Simulation summary

A Ga atom (bonded to 4 O; 3.21 Å from the defect) at an O vacancy holding one H (charge -1; as H on metal; the missing O was bonded to 2 Ga and 1 Zn; nearest metals Ga at 2.0 Å, Ga at 2.2 Å, In at 2.6 Å, Zn at 2.6 Å and Ga at 3.3 Å) in low-density non-crystalline InGaZnO4 (mass density 5.24 g/cm³) was studied in r2SCAN (remark: such values missed their lab check; a learned potential made the glass; it may ionize in a larger cell; metals trap two of the electrons, and in HSE06 such forms are almost never as stable as charge +1), where its ⁷¹Ga QCC (C_Q) equals 21.1 MHz and its ηQ equals 0.88.
Within transition-state theory on HSE06-D3(BJ)//r2SCAN+rVV10, the reaction SiH2Cl2(g) → SiHCl2* + H* (dissociative adsorption; SiHCl2 goes to the Ge atom and H to the Si atom) at the two atoms of one dimer (bare Si and bare Ge) on otherwise H-covered Si(001) with a (2×1) reconstruction (2.36 nm² supercell) (remark: r2SCAN+rVV10 missed its lab check on barriers) is found to have a lg(k/s⁻¹), adsorbed state → TS, at 800 °C of 11.2 and a lg(k/s⁻¹), adsorbed state → TS, at 1000 °C of 11.3.
Li on Ga's site in zinc-blende GaAs (space group F-43m) (charge -2, no free-carrier scattering, 1e20 defects/cm³) was studied in PBEsol (partly with r2SCAN force constants) + T-matrix and Boltzmann transport (remark: the same calculation in r2SCAN missed its lab check on dopants that give free carriers; the change in the bonds probably reaches beyond the atoms calculated; from a small supercell, whose images affect the defect strongly), where its lattice thermal conductivity at room temperature with defect scattering from the mass difference only equals 30.5 W/(m K).
the dissociation of adsorbed Si3H8 into adsorbed SiH3SiH2 and SiH3 on Si-terminated hexagonal MoSi2(10-11) was studied in harmonic transition-state theory on rev-vdW-DF2 (remark: this method missed its lab check on barriers; a lower path, on which other bonds change too, may exist; further bonds break past the saddle), where its 200 °C forward rate constant, log10(k/s⁻¹) equals 0.5, its 300 °C forward rate constant, log10(k/s⁻¹) equals 2.4, its 400 °C forward rate constant, log10(k/s⁻¹) equals 3.8 and its base-10 logarithm of the reactive sticking coefficient at 300 °C equals -9.6.
Within PBEsol, rocksalt-structured Al0.83Sc0.17N with substitutional Lu at a cation fraction of 4.17% (fully relaxed, single Al38Sc8Lu2N48 SQS) (remark: the same calculation in r2SCAN+rVV10 missed its lab check) is found to have an energy above the wurtzite phase of 136.2 meV per formula unit.
the second transition state in the aqueous cleavage of the Si-B bond of SiH2(OH)-BH3⁻ (a cluster model of boron-doped silicon) by water (3 further explicit waters, in pure water, direct path with no adduct; at this point: Si-O forms and Si-B breaks) was studied in B3LYP-D4/C-PCM, where its Si(central)–B(leaving) bond length equals 2.598 Å, its absolute value of the imaginary frequency equals 96 cm-1, its length of the partially formed Si-O bond equals 2.518 Å and its angle between the forming bond and the leaving-group bond equals 152 deg.
a missing nitrogen atom near the interface of Al0.25Ga0.75N coherently grown on GaN(0001) (0.9 Å into the GaN from interface 2, the N face, (000-1), of GaN against Al0.25Ga0.75N, at a site bonded to 1 Al + 3 Ga, Fermi level at the VBM of GaN, against N2 molecules) was studied in r2SCAN (remark: one site in one model; not checked against measurements), where its formation energy, charge state +3 equals 2.25 eV, its formation energy, charge state +2 equals 2.29 eV, its formation energy, charge state +1 equals 2.21 eV, its formation energy, charge state 0 equals 4.73 eV and its formation energy, charge state -1 equals 7.51 eV.
Within r2SCAN, an In atom (bonded to 5 O; 3.47 Å from the defect) at an O vacancy holding one H (charge +1; as H on metal; the missing O was bonded to 3 In; nearest metals In at 2.1 Å, In at 2.3 Å, In at 2.5 Å, In at 3.1 Å and In at 3.2 Å) in a-In-Zn-O (cation ratio In:Zn = 5:1) (remark: not checked against measurements; a learned potential made the glass; without the cell's charged background, about 0.2 eV higher per unit of positive charge; with the core hole its sign may differ) is found to have an In 1s binding energy shift in the initial-state approximation, relative to the In mean in the pristine film of 0.30 eV and an initial-state In 1s core-level shift (CLS) from the same atom's binding energy in the pristine structure of 0.03 eV.
Within r2SCAN-D4//ωB97X-D3(BJ), gaseous SeH(NEtMe) (name: (ethylmethylamido)hydridoselenium) (remark: not checked against measurements; the ion is at best metastable) is found to have an adiabatic ionization energy (AIE) of 7.36 eV.
Within HSE06 on r2SCAN+rVV10 geometries, a free-standing (0001) film of 3 cation layers cut from wurtzite (P63mc) GaN (2×2 cell, with 3 × (F⁻ added on the positive face and H⁺ added on the negative face) per 35 Å² cell) (remark: not checked against measurements; sensitive to the arrangement of H; the k-mesh can miss a band edge) is found to have an electron affinity from the bulk CBM at the positive polar surface of 4.84 eV and an electron affinity (EA) based on the bulk conduction band edge, on the face with negative polarisation charge of 1.63 eV.
Within LC-ωPBE-D3(BJ)/SMD//B3LYP-D4, the SiHF2-H + H2O2 reaction (Si–H oxidation, aqueous) (multistep oxidation in 1 M etchant with 3 extra explicit solvent waters) (remark: this method missed its lab check) is found to have a G(reactant complex) − G(separated reactants) at 25 °C of 25.0 kJ/mol, a G(TS1) − G(separated reactants) for Si–O bond formation with H transfer at 25 °C of 34.2 kJ/mol, a G_rel of the intermediate (adduct, 25 °C, separated reactants as reference) of 30.3 kJ/mol, a Gibbs energy of the second transition state relative to the separated reactants (Si-O forms, H-O forms, Si-H breaks, O-O breaks and H transfer, 25 °C) of 99.2 kJ/mol and a product-complex free energy at 25 °C, referenced to the free reactants of -438.2 kJ/mol.
Al substituting for Cu at the (101)[010] symmetric tilt grain boundary in θ-CuAl2 (one antisite atom per 0.92 nm²) was studied in RPBE (remark: not checked against measurements; a lower structure of the clean boundary exists), where its embrittling potency per antisite atom in the Rice-Wang model, in the sign convention negative = embrittler and positive = cohesion enhancer, for the most stable site on either fracture surface equals -0.42 eV.
Rh_Ag at the unstable stacking fault along the 1/6[11-2] slip path on (111) in silver (space group Fm-3m) was studied in r2SCAN (remark: not checked against measurements), where its segregation energy at the site closest to the fault plane (negative = bound) equals 0.063 eV, its minimum segregation energy among sites near the fault, negative if attractive equals -0.001 eV and its change in fault energy per 1% of sites, estimated for a dilute random solid solution equals 2.6 mJ/m².
The initial uptake of tetrakis(ethylmethylamido)hafnium with no inhibitor on amorphous MoO3 with 4.1 OH per nm² (a model of molybdenum's native oxide) versus amorphous SiO2 with 4.1 OH per nm² (precursor at 10 Pa) was studied in transition-state theory on rev-vdW-DF2//r2SCAN+rVV10 (no better than guessing on published processes) (remark: this method missed its lab check on sticking probabilities; first steps on ideal surfaces, not a film's selectivity; one patch of a glass that a learned potential made; the slab has a lower form; this approach missed its lab check on selectivity; uptake on SiO2 may be too high; uptake on oxidised Mo may be too high), where its decades of uptake selectivity, oxidised Mo over SiO2, at 150 °C equals 0.0, its decades of uptake selectivity, oxidised Mo over SiO2, at 250 °C equals 0.0 and its decades of uptake selectivity, oxidised Mo over SiO2, at 350 °C equals 0.0.
Within DD-RSH-CAM, a substitutional C impurity at the O site in rhombohedral barium titanate (remark: this charge state isn't settled) is found to have a distance between C and its nearest neighbor Ti in the 0 charge state of 2.12 Å, a C off-site displacement, q = 0 of 0.08 Å, a distance between C and its nearest neighbor Ti in the -2 charge state of 1.88 Å and a C off-site displacement, q = -2 of 0.10 Å.
An ordered monolayer of the phosphonic acid C10H6F17O3P (R-PO(OH)2 → RPO3H* + ½ H2, R = 1H,1H,2H,2H-perfluorodecyl) on clean Cu(111) single-crystal surface (grafting density 2.6 molecules/nm², 1 per simulation cell) was studied in BEEF-vdW on rev-vdW-DF2 geometries (remark: not checked against measurements), where its ΔE_rxn per molecule (vs uncoated surface + gas, negative if favourable) equals -1.31 eV and its WF of the uncoated surface equals 4.99 eV.